Task: estimate the DFT (r2SCAN) result for α-Sc.
Answer: density 2.99 g/cm³, decomposition energy (negative if stable) 0 meV atom⁻¹, cohesion energy 4.02 eV/atom and density of states at the Fermi level 0.84 per eV per atom
In experiments on it, the density is 2.99 g/cm³ (hexagonal, 298 K) and the cohesive energy is 3.9 eV per atom (hcp).

Q: What does DFT (r2SCAN) give for Pr2C2Te (space group C2/c)?
A: The shear modulus is 19 GPa and the modulus of elasticity is 52 GPa.

Task: estimate the DFT (r2SCAN) result for Fe6Ga (space group R-3m, no. 166).
Answer: density 8.06 g/cm³, decomposition energy (negative if stable) 5 meV atom⁻¹, cohesion energy 4.48 eV/atom and density of states at the Fermi level 0.44 per eV per atom

Q: What does PET-MAD, on structures that it relaxed and DFT didn't give for the Pr2Rh5B4(010) surface (space group Fmmm, no. 69) (remark: on (010), next to Pr and Rh)?
A: The activation energy for N2* dissociation (ML potential energies and geometries) is 0.98 eV, the MLIP transition-state energy for N2 dissociation on MLIP-relaxed structures is -0.551 eV and the E_ads(dissociated N2, adjacent fragments, MLIP//MLIP) is -1.81 eV.

Task: estimate the r2SCAN+rVV10 result for CrGa15Bi8P8 (space group C2, no. 5).
Answer: bulk modulus B 61 GPa

Task: estimate the r2SCAN+rVV10 result for Sc2InS (space group P63/mmc, no. 194).
Answer: magnetization M 0.00 Bohr magnetons per atom

Task: estimate the DD-RSH-CAM, as a correction to r2SCAN+rVV10 result for the (100) surface of Al4SnO7 (space group C2/c).
Answer: IP (DD-RSH-CAM) 7.34 eV and EA (DD-RSH-CAM) 2.03 eV

Task: estimate the r2SCAN+rVV10 result for ordered MgSe0.5S0.5 (space group P3m1, no. 156).
Answer: density 2.74 g/cm³, decomposition energy (negative if stable) 43 meV atom⁻¹ and cohesion energy 3.90 eV/atom

Q: What does PET-MAD, on structures that it relaxed and DFT didn't give for the Sc2Pt3Si5(101) surface (space group Ibam, no. 72) (remark: on (101), with the saddle 0.61 eV below the gas)?
A: The Ea(H2S(g) dissociative adsorption, MLIP//MLIP) is 0.00 eV.

Q: What does r2SCAN+rVV10 give for the ZrSnSe4(001) surface (space group P2/m, no. 10)?
A: The surface formation energy is 0.15 J/m².

Q: What does r2SCAN+rVV10 give for Ti3TaIn2 (space group P4/mmm, no. 123)?
A: The bulk modulus B is 115 GPa.

Q: What does r2SCAN+rVV10 give for Na2CuAs (space group Cmcm, no. 63)?
A: The density is 3.78 g/cm³, the decomposition energy (negative if stable) is -29 meV atom⁻¹ and the cohesion energy is 2.82 eV/atom.